{"formula": "NiHf2GeTe5", "sg": "R-3m", "xc": "r2SCAN+rVV10", "remark": "the magnetic order is undecided", "total magnetic moment per atom [μB/atom]": 0.03}
{"formula": "MnLuAsTe", "sg": "P4/nmm", "xc": "r2SCAN+rVV10", "total magnetic moment per atom [μB/atom]": 0.00}
{"formula": "Pd₃Ru₂Sb₅", "sg": "P2₁/c", "xc": "r2SCAN+rVV10", "total magnetic moment per atom [μB/atom]": 0.00}
{"formula": "BVO (BiVO₄)", "sg": "C2", "xc": "r²SCAN", "total magnetic moment per atom [μB/atom]": 0.00}
{"formula": "WBi₂O₇", "sg": "P1̄", "xc": "r2SCAN+rVV10", "total magnetic moment per atom [μB/atom]": 0.00}
{"formula": "HfAg₂O₃", "sg": "P2₁2₁2₁", "xc": "r²SCAN", "total magnetic moment per atom [μB/atom]": 0.00}
{"formula": "W₂HfO₆", "sg": "P2₁/c", "xc": "r²SCAN", "total magnetic moment per atom [μB/atom]": 0.00}
{"formula": "Zn₅Rh₄Sc₃", "sg": "P3̄m1", "xc": "r²SCAN", "total magnetic moment per atom [μB/atom]": 0.00}